Computed values

Compound, System, Functional, Remark, Change in the electron barrier on polarization switching (pointing away from the electrode minus toward it) [eV]
"shorted PbZr0.5Ti0.5O3-based FeCAP (P4mm phase, (001) orientation) with Al(001) electrodes", "16 cation planes thick, ending in (Zr,Ti)O2 below and PbO above, ordered alloy, fcc Al strained to fit the film, abrupt single-domain model, at the top electrode", RPBE on r2SCAN+rVV10 geometries, "the same calculation in r2SCAN+rVV10 missed its lab check; an electrode reconstructed; carriers spilled into the film in r2SCAN+rVV10, so barriers and fields reflect a pinned band edge, not the interface; includes any change in the interface's bonding", 0.41
"W/o-Hf0.5Zr0.5O2/W stack in short circuit ((001)-oriented Pca2_1 film, (110)-oriented metal)", "8 cation planes thick, ordered alloy, bcc W strained to fit the film, single domain, polarization counted from cubic fluorite, with Sn in place of all the outermost cations at its top interface, at the top electrode", PBEsol on r2SCAN+rVV10 geometries, the same calculation in r2SCAN+rVV10 missed its lab check; an interface reacted; includes any change in the interface's bonding, -0.10
shorted capacitor of polar (Pca21) Hf0.5Zr0.5O2 (001) on Ti-ended TiN(111) and under Nb-ended NbN(111), "8 cation planes thick, ordered alloy, rock-salt TiN and rock-salt NbN strained to fit the film, abrupt single-domain model, polarization counted from cubic fluorite, at the top electrode", r2SCAN+rVV10, this method missed its lab check; an electrode reconstructed; electrons in the film probably pin an interface's barrier; includes any change in the interface's bonding, 0.68
polar o-phase (Pca21) Hf0.5Zr0.5O2 (111) layer between two grounded Pt (111) contacts, "6 cation planes thick, ordered alloy, fcc Pt strained to fit the film, abrupt single-domain model, polarization counted from cubic fluorite, with W in place of all the outermost cations and 1 O added for each outermost cation at its top interface, at the top electrode", LDA on r2SCAN+rVV10 geometries, the same calculation in r2SCAN+rVV10 missed its lab check; an electrode reconstructed; sensitive to spin; includes any change in the interface's bonding, 0.34
parallel-plate capacitor of wurtzite-type AlN(0001) with both Pt(111) plates grounded, "8 cation planes thick, fcc Pt strained to fit the film, abrupt single-domain model, with 1 N removed and 1 O added for each outermost cation at its top interface, at the bottom electrode", PBEsol on r2SCAN+rVV10 geometries, the same calculation in r2SCAN+rVV10 missed its lab check; an electrode reconstructed; includes any change in the interface's bonding, -0.06
shorted capacitor of polar (Pca21) ZrO2 (001) on Ti-ended TiN(111) and under Mo(110), "8 cation planes thick, rock-salt TiN and bcc Mo strained to fit the film, abrupt single-domain model, polarization counted from cubic fluorite, at the bottom electrode", PBEsol with a finer k-mesh on r2SCAN+rVV10 geometries, "the same calculation in r2SCAN+rVV10 missed its lab check; a band edge is near the Fermi level in r2SCAN+rVV10, so carriers may spill into the film; electrons in the film probably pin an interface's barrier; includes any change in the interface's bonding", 0.53
parallel-plate capacitor of wurtzite-type Al0.67Sc0.33N(0001) with both Pt(111) plates grounded, "8 cation planes thick, ordered alloy with zigzag chains of the rarer cation, fcc Pt strained to fit the film, abrupt single-domain model, with Nb in place of the metal of the electrode's first plane at its top interface, at the top electrode", TASK on r2SCAN+rVV10 geometries, the same calculation in r2SCAN+rVV10 missed its lab check; an electrode reconstructed; includes any change in the interface's bonding, -0.92
polar Pca2_1 HfO2(001) slab between the Ti faces of two TiN(111) electrodes shorted together, "8 cation planes thick, rock-salt TiN strained to fit the film, abrupt single-domain model, polarization counted from cubic fluorite, with 1/2 O removed for each outermost cation at its top interface, at the top electrode", LDA on r2SCAN+rVV10 geometries, the same calculation in r2SCAN+rVV10 missed its lab check; electrons in the film probably pin an interface's barrier; includes any change in the interface's bonding, 0.62
"Ru/o-ZrO2/Ru stack in short circuit ((111)-oriented Pca2_1 film, (0001)-oriented metal)", "film thickness: 8 cation planes, electrodes: hcp Ru strained to the film, interfaces: abrupt, single domain, P reference: cubic fluorite", TASK on r2SCAN+rVV10 geometries, the same calculation in r2SCAN+rVV10 missed its lab check; includes any change in the interface's bonding, -0.28
a shorted capacitor of polar (Pca21) Hf0.5Zr0.5O2 (001) between RuAl(110) electrodes, "8 cation planes thick, ordered alloy, CsCl-type RuAl strained to fit the film, abrupt single-domain model, polarization counted from cubic fluorite, with 1/2 O removed for each outermost cation at its top interface, at the top electrode", RPBE on r2SCAN+rVV10 geometries, the same calculation in r2SCAN+rVV10 missed its lab check; includes any change in the interface's bonding, -0.22
polar Pca2_1 Hf0.5Zr0.5O2(001) slab between the O faces of two RuO2(100) electrodes shorted together, "8 cation planes thick, ordered alloy, rutile RuO2 strained to fit the film, abrupt single-domain model, polarization counted from cubic fluorite, with 1 O removed for each outermost cation at its top interface, at the top electrode", PBEsol on r2SCAN+rVV10 geometries, the same calculation in r2SCAN+rVV10 missed its lab check; an electrode reconstructed; sensitive to spin; includes any change in the interface's bonding, -0.14
a shorted capacitor of wurtzite Al0.67Sc0.33N (0001) on Ti-ended TiN(111) and under W(110), "8 cation planes thick, ordered alloy with zigzag chains of the rarer cation, rock-salt TiN and bcc W strained to fit the film, abrupt single-domain model, at the bottom electrode", RPBE on r2SCAN+rVV10 geometries, the same calculation in r2SCAN+rVV10 missed its lab check; the bottom electrode is strained by up to 5.6%; includes any change in the interface's bonding, -1.03